{"formula": "substrate-free HfO₂ film 12 cation layers thick, cut parallel to the (110) plane of the monoclinic P21/c crystal", "case": "bare surfaces", "xc": "r2SCAN+rVV10", "remark": "not checked against measurements", "surface stress component parallel to the 5.25 Å lattice vector (positive = tensile) [N/m]": -2.37, "surface stress component perpendicular to the 5.25 Å axis (positive in tension) [N/m]": 1.70, "shear surface stress abs(f12) (axis 1 along the 5.25 Å lattice vector) [N/m]": 0.26}